When half-Heusler HfNiSi (biaxially strained by -1.5% in the (001) plane) is calculated with GW (G0W0@PBE), the calculated bandgap is 1.3 eV.
We ran GGA-PBE on MgZnO2 (space group No. 166) and found that its bulk modulus B_0 is 157 GPa.
When Ta2CSi (space group No. 26) is calculated with PET-OMAD-S (machine-learned potential) (remark: doubtful: it relaxed to a cell whose proportions differ from the given one's by over 8%), the formation energy is -0.2 eV per atom.
When a two-dimensional crystal of ScSbSe2Te is calculated with DFT-LDA, the E_vac − E_CBM is 5.3 eV.
When MnFePdNi9 (space group Amm2) is calculated with DFT-LDA (remark: doubtful: it includes the strain energy of another functional's geometry), the formation energy is 0.0 eV per atom.
We ran MACE-MPA-0 (machine-learned potential) on Th2AlH4 (space group No. 140) and found that its bulk modulus B_0 is 99 GPa.
We ran rVV10 on LiH4CoO4 (space group P-1) and found that its reciprocal of the direction-averaged inverse hole effective mass is 5.617 m_0.
We ran GGA-PBE on NbFeCoSi (space group No. 216) (uniaxial strain ε = +3% along [110]) and found that its DOS near E_F (about ±0.2 eV) is 0.305 states/eV per atom, its average v_F is 2.556 10⁵ m/s, its spin polarization P close to the Fermi level is 87.16 % and its largest atomic spin magnetic moment is 1.121 μB.